Computed values

Compound & Symmetry & Theory & Result \\
\hline
YScV2O8 & I-4m2 & DFT (r2SCAN) & magnetic moment 0.00 μB per atom \\
Li3NbO4 & C2 & PBE0 & computed band gap 5.38 eV \\
PbICl (lead chloride iodide) & Pnma, no. 62 & DFT (r2SCAN) & formation energy -1.07 eV per atom \\
KNO$_3$ (potassium nitrate) & P6$_3$22, no. 182 & DFT (r2SCAN) & electronic permittivity 1.96; lowest optical vibration at Γ -60 cm⁻¹; highest vibration at Γ, with the longitudinal shift 1475 cm⁻¹ \\